hydrogen interstitial defect in a-In-Sn-O, In/Sn = 5/1, sample-averaged | DD-PBE0 (remark: a learned potential made the glass; not checked against measurements; some of its traps are shallow in r2SCAN, and may ionise in a larger cell) | EC − ε(+1/-1) with each charge state at its lowest-energy site: -0.83 eV
O_i in amorphous InGaZnO4 with a low mass density of 5.53 g/cm³, where the defect of charge 0 is a peroxide species, each O coordinated to Ga and In, the first at 1.94 and 2.19 Å, the second at 2.02 and 2.14 Å, respectively | DD-PBE0 (remark: a learned potential made the glass; not checked against measurements, and a related check on crystals missed; a single hole may be bound too weakly; one site in one model) | (0/-) thermodynamic transition level below the conduction band edge: 1.03 eV | (-/2-) thermodynamic transition level below the conduction band edge: 2.20 eV | (0/-) thermodynamic transition level above the valence band edge: 2.49 eV | (-/2-) thermodynamic transition level above the valence band edge: 1.32 eV
H on S's site in free-standing monolayer 1T-PtS2 | r2SCAN+rVV10 (remark: such values missed their lab check) | (0/-) thermodynamic transition level below the conduction band edge: 0.52 eV
V_O in amorphous In-Ga-Zn-O (In:Ga:Zn = 10:1:1 at. ratio), independent structural model 1 with 177 atoms | HSE06 (relaxed in HSE06) (remark: a learned potential made the glass; not checked against measurements; the RPA puts such levels lower in energy) | EC − ε(+2/0) with each charge state at its lowest-energy site: -0.67 eV
F_O in amorphous In-Ga-Zn-O (In:Ga:Zn = 1:4:1), at an O site with original bond lengths of 1.82, 2.03 and 2.18 Å (Ga–O) and 2.34 Å (In–O) | DFT-r2SCAN (remark: a learned potential made the glass; not checked against measurements; one site in one model) | (+/-) thermodynamic transition level below the conduction band edge: -0.41 eV
ferroelectric lithium niobate in #161, Ru in an interstitial position | DD-RSH-CAM (remark: a lower state may be missing; less sure for a partly filled d or f shell; the guest may have taken a host atom's site; this method missed its lab check) | (+/0) thermodynamic transition level below the conduction band edge: 0.51 eV
interstitial O in amorphous In-Ga-Zn oxide (In:Ga:Zn = 3:1:1), at a site where it rests at charge 0 as a peroxide ion, with O bonded to Zn at 1.99 Å, In at 2.18 Å, and O bonded to In at 2.15 Å, In at 2.24 Å, In at 2.64 Å | DFT-r2SCAN (remark: a learned potential made the glass; not checked against measurements, and a related check on crystals missed; a single hole may be bound too weakly; one site in one model) | (0/-) thermodynamic transition level below the conduction band edge: 0.00 eV | (0/-) thermodynamic transition level above the valence band edge: 1.14 eV
interstitial O in amorphous In-Ga oxide (In:Ga = 1:5), at a site where it rests at charge 0 as a peroxide ion, with O bonded to Ga at 1.86 Å, Ga at 2.35 Å, and O bonded to Ga at 2.04 Å, Ga at 2.19 Å, In at 2.32 Å | DFT-HSE06 (remark: a learned potential made the glass; not checked against measurements, and a related check on crystals missed; the RPA puts such levels lower in energy; one site in one model; includes a lasting rearrangement of the glass) | (0/2-) thermodynamic transition level below the conduction band edge: 1.37 eV
O vacancy in amorphous In-Ga-Sn-Zn oxide (In:Ga:Sn:Zn = 2:1:1:2), mean across sites | HISS (remark: a learned potential made the glass; not checked against measurements; some of its traps are shallow in r2SCAN, and may ionise in a larger cell) | (2+/0) thermodynamic transition level below the conduction band edge: -0.03 eV | position of the +2/0 charge-state transition below the conduction band bottom, once each charge state has taken any downhill hop: -0.23 eV | trap depth of ε(+2/0) below the CBM, no hop between the two charge states: 0.12 eV
an O vacancy holding one H in amorphous In-Ga-Sn oxide (In:Ga:Sn = 1:1:1), mean over sites | DD-PBE0 (remark: a learned potential made the glass; not checked against measurements; some of its traps are shallow in r2SCAN, and may ionise in a larger cell; at some sites another trap is over 1 eV lower) | (+/-) thermodynamic transition level below the conduction band edge: -0.37 eV | position of the +1/-1 charge-state transition below the conduction band bottom, once each charge state has taken any downhill hop: -0.51 eV
an O vacancy in amorphous In-Al-Zn oxide (In:Al:Zn = 3:1:2), mean over sites | HISS (remark: a learned potential made the glass; not checked against measurements; some of its traps are shallow in r2SCAN, and may ionise in a larger cell) | (2+/0) thermodynamic transition level below the conduction band edge: 0.04 eV | position of the +2/0 charge-state transition below the conduction band bottom, once each charge state has taken any downhill hop: -0.16 eV | trap depth of ε(+2/0) below the CBM, no hop between the two charge states: 0.25 eV
2H-MoS2 in P63/mmc, interstitial Fe | DD-RSH-CAM (remark: a lower state may be missing; less sure for a partly filled d or f shell; a charge may not be stable; this method missed its lab check) | (2+/-) thermodynamic transition level below the conduction band edge: 0.11 eV
interstitial H in amorphous In-Sn-Zn oxide (In:Sn:Zn = 1:1:1), mean over sites | HSE06 (relaxed in HSE06) (remark: a learned potential made the glass; not checked against measurements; the RPA puts such levels lower in energy) | energy below the CB edge at which the +1 and -1 charge states have equal formation energies (only the hydride counted for -1): -1.19 eV
ordered Ge0.25Si0.75 in #115, Ge-site Na, ordered alloy | DD-RSH-CAM (remark: this method missed its lab check) | (0/-) thermodynamic transition level below the conduction band edge: 0.20 eV
an interstitial O2 molecule in amorphous In-Zn oxide (In:Zn = 1:1), at a site beside a void where it rests at charge 0 as a triplet O2 molecule, with O bonded to no metal, and O bonded to In at 2.41 Å, In at 2.62 Å | DFT-r2SCAN (remark: a learned potential made the glass; not checked against measurements, and a related check on crystals missed; one site in one model; in a larger cell the conduction band may take its electrons) | (0/2-) thermodynamic transition level below the conduction band edge: 0.19 eV | (-/2-) thermodynamic transition level below the conduction band edge: -0.17 eV
interstitial H in amorphous In2O3 (in cells of 150 atoms), independent structural model 6 with 150 atoms | DFT-HSE06 (remark: a learned potential made the glass; not checked against measurements; the RPA puts such levels lower in energy) | energy below the CB edge at which the formation energies of the most stable +1 site and the most stable -1 site cross (hydride only for charge -1): -1.38 eV